Q: What does HSE06 give for Pd2Au2Zn (space group No. 139)?
A: The calculated VBM–CBM gap is 0.0 eV.

Task: estimate the SCAN+rVV10 result for Tl2ZnGeS4 (space group No. 121).
Answer: atomic volume 23 A^3/atom

Q: What does LDA give for Mg2AsN3 (space group No. 36)?
A: The harmonic mean of the directional hole effective masses is 1.277 mₑ.

Task: estimate the HSE06 result for In4P2BiSb (space group No. 156).
Answer: formation enthalpy -0.1 eV/atom